Calculated properties

According to r2SCAN+rVV10, a surface F atom (bonded to Si, and to Al of the adsorbate; level with the adsorbate-free surface's top heavy atom) beside intact adsorbed AlMe2Cl on β-Si3N4(0001) with 6.0 F and 6.0 NH per nm² (adsorbate coverage of 0.67 per nm²) has a r(F-Si) of 1.64 Å and a F–Al bond length to the adsorbate of 1.97 Å.